| Crystal | Space group | System | Functional | Result |
|---|---|---|---|---|
| SrCrF<sub>4</sub> | I4/mcm | - | HSE06 | narrowing of the HSE06 gap on aligning the spins 0.21 eV; HSE06 gap with parallel spins 4.35 eV |
| Na<sub>8</sub>Ta<sub>2</sub>S<sub>9</sub> | P-1 | no spin | r2SCAN | density 2.86 g/cm³; cohesive energy 4.01 eV/atom |
| LaPdZn<sub>4</sub>Ge<sub>2</sub> | P4/mmm | - | r2SCAN | energy of formation -0.48 eV/atom |
| BaZnS2 | I-42d | - | r2SCAN | calculated least direct gap 2.47 eV |